[PBEsol] Sm2MnIr2 (space group C2/m): average of the 15 shortest interatomic distances from the Sm site = 3.272 Å
[r²SCAN] Cs2SiS3 (space group C2/m), +3% [100] uniaxial strain, lateral dimensions fixed (remark: doubtful): hole conductivity effective mass (directional harmonic mean) = 2.358 m_e